Computed values

Crystal  Space group  Method  Remark  Result
AsBa2  Cmce, orthorhombic  r2SCAN+rVV10  -  energy above the hull (EAH) 59 meV atom⁻¹; E_coh 3.59 eV atom⁻¹; N(E_F) 0.20 per eV per atom; unenhanced Sommerfeld coefficient γ 1.44 mJ/(mol K²); mass density 3.76 g cm⁻³
Ca5PSb2  Pnma, orthorhombic  r2SCAN+rVV10  -  energy above the hull (EAH) 0.0 meV atom⁻¹; E_coh 3.78 eV atom⁻¹; mass density 3.46 g cm⁻³; formation energy with SOC -1.255 eV atom⁻¹
Zr2PtCu  Amm2  r2SCAN  -  energy above the hull (EAH) 20 meV atom⁻¹; E_coh 5.90 eV atom⁻¹; N(E_F) 0.68 per eV per atom; unenhanced Sommerfeld coefficient γ 6.40 mJ/(mol K²); formation energy with SOC -0.668 eV atom⁻¹
GaIn6Mg  P4/mmm, tetragonal  r2SCAN  -  energy above the hull (EAH) 65 meV atom⁻¹
FeV4O12  P1  r2SCAN+U  -  energy above the hull (EAH) 106 meV atom⁻¹
Mn6NbTi5  Immm, orthorhombic  r2SCAN  -  energy above the hull (EAH) 17 meV atom⁻¹
In6Mg3Sn2  P1, triclinic  r2SCAN  -  energy above the hull (EAH) 102 meV atom⁻¹
Ba6PdP2  C2/m  r2SCAN+rVV10  -  energy above the hull (EAH) 37 meV atom⁻¹; E_coh 3.58 eV atom⁻¹; N(E_F) 0.31 per eV per atom; unenhanced Sommerfeld coefficient γ 6.48 mJ/(mol K²); mass density 3.84 g cm⁻³
CrN8Na4Np3  C2/m, monoclinic  r2SCAN  -  energy above the hull (EAH) 63 meV atom⁻¹
In5Ga4  C2/m  r2SCAN  -  energy above the hull (EAH) 71 meV atom⁻¹
GeHfTi2  Cmcm, orthorhombic  r2SCAN  -  energy above the hull (EAH) 4 meV atom⁻¹
In4Mg  I4/m, tetragonal  r2SCAN  -  energy above the hull (EAH) 27 meV atom⁻¹
Sm2Cu2In  P4/mbm  r2SCAN  -  energy above the hull (EAH) 0.0 meV atom⁻¹
BaNiS3Ta  P21/m, monoclinic  r2SCAN  -  energy above the hull (EAH) 104 meV atom⁻¹; E_coh 5.29 eV atom⁻¹; mass density 6.70 g cm⁻³; formation energy with SOC -1.366 eV atom⁻¹
Cr5MnRh6  Cmmm, orthorhombic  r2SCAN  -  energy above the hull (EAH) 1 meV atom⁻¹
AgLa2Si2  C2/m, monoclinic  r2SCAN  -  energy above the hull (EAH) 22 meV atom⁻¹; E_coh 4.69 eV atom⁻¹; N(E_F) 0.19 per eV per atom; unenhanced Sommerfeld coefficient γ 2.25 mJ/(mol K²); mass density 5.97 g cm⁻³
BiEuO6Ra2  C2/m, monoclinic  r2SCAN  One compound that might be among its lowest competing phases, Ra3Eu4O9 (structure by analogy, space group R3, with 16 atoms in its primitive cell), went uncalculated, so the energy above the hull may be too low  energy above the hull (EAH) 0.0 meV atom⁻¹
LiPuI4  P2/m  r2SCAN+rVV10  -  energy above the hull (EAH) 20 meV atom⁻¹
InTa6Cl18  R-3  r2SCAN  -  energy above the hull (EAH) 2 meV atom⁻¹; E_coh 4.46 eV atom⁻¹; mass density 4.88 g cm⁻³; formation energy with SOC -1.516 eV atom⁻¹
NpS2I2  C2/m  r2SCAN+rVV10  -  energy above the hull (EAH) 11 meV atom⁻¹
FeMn3Ti2  P63/mmc, hexagonal  r2SCAN  -  energy above the hull (EAH) 59 meV atom⁻¹
V6ZnGa  Amm2  r2SCAN  -  energy above the hull (EAH) 44 meV atom⁻¹
LaN4Sr2W  Pmn21, orthorhombic  r2SCAN  -  energy above the hull (EAH) 100 meV atom⁻¹; E_coh 5.48 eV atom⁻¹; mass density 5.88 g cm⁻³; formation energy with SOC -1.148 eV atom⁻¹
As2La4Sb  Cmcm, orthorhombic  r2SCAN+rVV10  -  energy above the hull (EAH) 47 meV atom⁻¹; E_coh 5.16 eV atom⁻¹; N(E_F) 0.65 per eV per atom; unenhanced Sommerfeld coefficient γ 10.71 mJ/(mol K²); formation energy with SOC -1.472 eV atom⁻¹
Al2MnV3  P4mm, tetragonal  r2SCAN  -  energy above the hull (EAH) 36 meV atom⁻¹
Ag2CoF7Ni  Imma, orthorhombic  r2SCAN+U  -  energy above the hull (EAH) 0.0 meV atom⁻¹; mass density 5.45 g cm⁻³
AuI5Np  C2/c, monoclinic  r2SCAN+rVV10  -  energy above the hull (EAH) 86 meV atom⁻¹
CrNi2Rh  P4/mmm  r2SCAN  -  energy above the hull (EAH) 41 meV atom⁻¹
Bi3In13  Amm2, orthorhombic  r2SCAN  -  energy above the hull (EAH) 78 meV atom⁻¹
CsPbNpTe3  P21/m  r2SCAN+rVV10  -  energy above the hull (EAH) 67 meV atom⁻¹
CuN2Sr3  C2/c, monoclinic  r2SCAN  -  energy above the hull (EAH) 98 meV atom⁻¹; E_coh 3.66 eV atom⁻¹; mass density 4.48 g cm⁻³
PaSe4Br6  P-1  r2SCAN+rVV10  -  energy above the hull (EAH) 10 meV atom⁻¹; E_coh 3.27 eV atom⁻¹; mass density 4.62 g cm⁻³; formation energy with SOC -0.866 eV atom⁻¹